Calculated properties

tetragonal ordered Cs1.5Rb0.5TeCl4Br2 in P-4m2 by TM → calculated energy band gap 2.4 eV
hexagonal Ti5As3 in P63/mcm, V_As^{0}, periodic cell with 32 atoms by r²SCAN+rVV10 → near-Fermi-level density of states (DOS, window half-width ≈ 0.4 eV) 0.815 states/eV per atom
Cs2RbScF6, (110)-oriented slab, approximately 13 Å thick, indexed in the ordered unit cell, with Br on the outermost F sites by GGA-PBEsol → electron affinity 2.5 eV
monoclinic BeAl6P2As5 in C2, near configuration by r2SCAN meta-GGA (remark: doubtful: the cell, or its vacuum, may be too small for this result) → pair interaction energy (negative = attractive) 0.048 eV
monoclinic Ti3Rh2Pt2 in C2/m, Fe_Pt, on 1 of 8 sublattice sites by r2SCAN meta-GGA → lattice parameter a 8.431 Å, unit-cell parameter b 3.912 Å, cell parameter along the c axis 6.524 Å, ⟨dNN⟩ (dopant site, 12-fold coordination) 2.734 Å, atomic volume change ΔΩ/Ω0 -1.202 %
Sc4AgZn5 in P4/mmm, (110) surface, 9.3 Å film by GGA-PBEsol → surface energy γ 1.3 J m-2
tetragonal Ti2NiZn5 in I4/mmm, (100) surface plane, 5.7-Å-thick slab by GGA-PBEsol → near-Fermi-level density of states (DOS, window half-width ≈ 0.2 eV) 0.849 states/eV per atom
hexagonal HfPdSi in P-62m, (10-10) surface plane, 13.2-Å-thick slab by HISS → near-Fermi-level density of states (DOS, window half-width ≈ 0.2 eV) 0.213 states/eV per atom